Simulation summary

With r²SCAN, we obtain for BaLa$_3$SbSi$_3$O$_{13}$ in P2$_1$, no. 4 a ρ of 5.20 g/cm³, an E$_{compound}$ − E$_{competing}$ phases of 31 meV/atom and a crystal binding energy relative to isolated atoms of 6.42 eV per atom.